DFT results

crystal & space group & system & method & remark & net magnetic moment [μB/atom] \\
\hline
Fe3Ni5 & P4/mmm & at 3 GPa & DFT-PBEsol & - & 1.31 \\
cubic PuIn$_{3}$ & Pm-3m & - & LDA (VWN) & not the ground state; doubtful & 1.42 \\
tetragonal MnGe$_{4}$Te$_{5}$ & I4 & - & DFT-HSE06 & not the ground state & 0.50 \\
orthorhombic Co$_{4}$PdFe & Pmm2 & - & DFT-PBEsol & - & 1.61 \\
orthorhombic ordered Hf$_{1.5}$Ti$_{0.5}$Cu$_{3}$ & Amm2 & - & DFT (LDA) & - & 0.00 \\
cubic ZrRuCoAl & F-43m & keeping the ZrRuCoGa lattice & r2SCAN-L & - & 0.00 \\
MnNiCl6 & P-31m & - & HLE16 & - & 0.62 \\
orthorhombic Ba$_{2}$Co$_{3}$O$_{5}$ & Immm & - & AM05 & - & 0.73 \\
tetragonal Cu$_{2}$MnHfS$_{4}$ & I-42m & - & DFT-PBEsol & - & 0.00 \\
Cu2CoI4 & Fmm2 & - & SCAN0 & - & 0.00 \\
tetragonal UPtAs$_{2}$ & P4/nmm & - & DFT-HSE06 & - & 0.52 \\
Mn3As & P6322 & - & PBEsol+SOC & not the ground state & 1.44 \\